First-principles data

crystal & space group & theory & remark & energy relative to the Pmm2 structure [meV/atom] \\
\hline
PZT 50/50 (Pb2ZrTiO6) & P4mm & PBE & - & -7.55 \\
tantalum pentoxide (Ta2O5) & Pbam & PBEsol & doubtful: it includes the strain energy of another functional's geometry & 63.88 \\
strontium zirconium tin oxide Sr2ZrSnO6 & I4/m & revTPSS & doubtful: it includes the strain energy of another functional's geometry & -41.37 \\
Fe-Co compound FeCo3 & Pm-3m & MACE-MPA-0 (machine-learned potential) & - & 2.23 \\
strontium zirconium titanium oxide Sr2ZrTiO6 & I4/m & AM05 & - & -26.01 \\